Task: estimate the PBE0-D3(BJ)//ωB97X-D3(BJ) result for the gas-phase dissociative electron attachment e⁻ + AsH2(OtBu) → AsH(OtBu) + H⁻ (remark: not checked against measurements).
Answer: thermochemical threshold energy at 0 K 2.21 eV

Q: What does ωB97M-V//ωB97X-D3(BJ) give for electron-impact ion-pair formation from gas-phase MnI(CO)3 producing MnI(CO)2⁻ and CO⁺ (remark: not checked against measurements; the double hybrid and the other functionals disagree; a ground state's spin is unsure; spin-contaminated)?
A: The thermochemical threshold energy at 0 K is 13.03 eV.

Q: What does CCSD(T)//ωB97X-D3(BJ) give for the gas-phase dissociative ionization e⁻ + TaCl3I → TaCl3 + I⁺ + 2 e⁻ (remark: not checked against measurements; includes a large, rough spin-orbit shift; a ground state's spin is unsure)?
A: The thermochemical threshold energy at 0 K is 13.08 eV.

Q: What does r²SCAN-D4//ωB97X-D3(BJ) give for the gas-phase dissociative ionization e⁻ + SiEt(NMe2)3 → Si(NMe2)3 + C2H5⁺ + 2 e⁻ (remark: not checked against measurements)?
A: The thermochemical threshold energy at 0 K is 11.62 eV.